First-principles data

rev-vdW-DF2//r²SCAN+rVV10 predicts that the etch step (*Si)GeF3 + HF(g) → *SiH + GeF4(g) (HF breaking the last Ge-Si back bond; once the site has reacted with 2 F2) on Si0.5Ge0.5(100)-(2×1) with its dimer atoms each bearing one F (Ge site, starting bonds (Å): F 1.70, F 1.74, F 1.75, Si 2.38, cell 1.22 nm²) (remark: not checked against measurements; one random arrangement of the alloy) has an adsorption energy before reaction (negative if bound) of -0.27 eV, a reaction energy (from the separated reactants to the separated products) of 0.00 eV, a reaction energy (from the separated reactants to the adsorbed products, before desorption) of -0.35 eV and a desorption energy of the gaseous product of 0.35 eV. r²SCAN on HSE06 geometries gives zirconium-site arsenic (As(Zr)) in monoclinic ZrO2 (charge 0, spin 1/2, about C1 symmetry, nucleus: O with 1 As at 1.81 Å and 2 Zr at 2.16 to 2.21 Å, 1.81 Å from the atom with the most spin) (remark: this charge is never the stable one) a quadrupole coupling eQVzz/h of ¹⁷O of -6.20 MHz and a net spin on the atom (in its Voronoi cell) of 0.123 electrons. LAK on r²SCAN geometries predicts that an O atom (bonded to 2 Ga and 1 Zn; 3.27 Å from the defect) at interstitial H (charge -1; as a hydroxyl; nearest metals Ga at 2.4 Å, Ga at 2.4 Å, Ga at 2.5 Å, In at 2.7 Å and In at 2.9 Å) in amorphous oxide with a metal composition of In:Ga:Zn = 1:4:1 (remark: such values missed their lab check; a learned potential made the glass; metals trap two of the electrons, and in HSE06 such forms are almost never as stable as charge +1; includes a lasting rearrangement of the glass) has a quadrupole coupling C_Q of ¹⁷O of 4.73 MHz. r²SCAN+rVV10 gives the reaction Si-CH3 + HF → Si-F + CH4 of one molecule with one Si-CH3 bond in amorphous Si40C44H60 (SiC:H, [H] = 42 at.%) (at one 1.85 Å bond picked for a low transition state, with the attacked Si bonded to 4 C, and the leaving C to 3 H and 1 Si at angles of 105°, 111° and 116° to the bond, in the product) (remark: the glass is a bond-switching model) a Bader charge of the attacked Si of 2.92 e and a Bader charge of the molecule's F of -0.87 e.